Computed values

At the rVV10 level, ZrNbSe3Te in Pm shows a cell volume per atom of 25.4 Å^3/atom. At the rev-vdW-DF2 level, Au2FeCoF12 in P-1 shows a cell volume per atom of 13.6 Å^3/atom. At the rVV10 level, InGa5Te3Se3 in Cm shows a cell volume per atom of 29.3 Å^3/atom. According to MS-B86bl, WMoNbC3 in Pm has a cell volume per atom of 10.7 Å^3/atom. According to MACE-MPA-0 (machine-learned potential), V3Se2S2 in Cm has a cell volume per atom of 16.8 Å^3/atom. At the r2SCAN level, LaCuNiGe2 in I-4m2 shows a cell volume per atom of 17.6 Å^3/atom. According to r2SCAN, BaTiAsPO8 in P3 has a cell volume per atom of 13.9 Å^3/atom. At the r2SCAN level, Ba6HfO8 in Fm-3m shows a cell volume per atom of 20.7 Å^3/atom. According to SevenNet-0 (machine-learned potential), OsRuFe2P4 in Pm (remark: doubtful: it relaxed to a cell whose proportions differ from the given one's by over 8%) has a cell volume per atom of 12.5 Å^3/atom. According to PET-MAD-S 1.6 (machine-learned potential), Zn4Cd6SeSTe8 in P1 has a cell volume per atom of 30.7 Å^3/atom. At the PET-OMAD-S (machine-learned potential) level, V4AuCuC2 in P-6m2 shows a cell volume per atom of 11.6 Å^3/atom. According to r2SCAN, Ta5WMo6 in Immm has a cell volume per atom of 16.5 Å^3/atom. At the HSE06 level, Sr4STe2Se in Cmmm shows a cell volume per atom of 33.6 Å^3/atom. According to r2SCAN, Pb3Si3C4Ge2 in Cm has a cell volume per atom of 17.7 Å^3/atom. According to r2SCAN, ScZr5Ru4 in P4/mmm has a cell volume per atom of 18.5 Å^3/atom. According to PBEsol, Fe3In2Si3 in P-1 has a cell volume per atom of 13.7 Å^3/atom. At the PBEsol level, Sc6As3Sb2Bi in C2/m shows a cell volume per atom of 22.3 Å^3/atom. According to PBEsol, Pd3Au3Ag3In4Sn2 in R3 has a cell volume per atom of 19.6 Å^3/atom. At the r2SCAN level, RhCo in P-3m1 shows a cell volume per atom of 12.5 Å^3/atom. According to PBEsol, Sr4AuGa in P4/mmm has a cell volume per atom of 35.2 Å^3/atom. According to PBEsol, Ti2Co2Cu in P4/mbm has a cell volume per atom of 12.7 Å^3/atom. At the r2SCAN+SOC level, Ir8AgPtCu2 in Imm2 shows a cell volume per atom of 14.2 Å^3/atom. According to HSE06, ZrSnO4 in I-4m2 has a cell volume per atom of 14.0 Å^3/atom. According to HSE06, SrScCuTe3 in Cmcm has a cell volume per atom of 27.9 Å^3/atom. According to rev-vdW-DF2, Hf2SSe2Te in Pm has a cell volume per atom of 25.9 Å^3/atom. At the PBEsol level, Si4Ge3Sn in Cm shows a cell volume per atom of 22.7 Å^3/atom. According to PBEsol, YZnGa3 in I4mm has a cell volume per atom of 18.1 Å^3/atom. According to MACE-MPA-0 (machine-learned potential), InGa3N3As in Cm has a cell volume per atom of 15.5 Å^3/atom. At the MACE-MPA-0 (machine-learned potential) level, BaAlSnH in P3m1 shows a cell volume per atom of 24.4 Å^3/atom. At the optB88-vdW level, Ca2MgTeS2 in Immm shows a cell volume per atom of 24.0 Å^3/atom. According to LDA, Pd4Cu5 in Immm has a cell volume per atom of 12.4 Å^3/atom. According to PBEsol, SnGe2Si5 in P-42m has a cell volume per atom of 22.3 Å^3/atom.